compound  symmetry  functional  mean distance from Te to its 7 nearest neighbours [Å]
Na2Y2S2TeSe  Amm2, no. 38  r2SCAN meta-GGA  3.139